Compound  Case  Theory  Remark  Segregation energy from the film's middle (negative if favorable) [eV per La]
vacuum-separated Hf0.5Zr0.5O2 (101) slab containing 6 cation planes and constructed from the tetragonal structure (space group P42/nmc)  indexed on a 3.6 × 3.6 × 5.2 Å cell, Hf and Zr in alternate planes, 1×2 cell, bare, doped with 2 La for Hf and 1 O vacancy per 90 Å² cell, dopants in the outermost cation layer at the face with the lower vacuum level before doping  one-shot HSE06 on r2SCAN+rVV10 orbitals and geometries  the same calculation in r2SCAN+rVV10 missed its lab check; the doped film is only metastable with the dopants in the middle  -1.587